DFT results

## Hg3Te2Se in Pm
HSE06 results
remark: doubtful: it includes the strain energy of another functional's geometry
enthalpy of mixing ΔH_mix from the R3m end members HgSe and HgTe: 8.263 meV/atom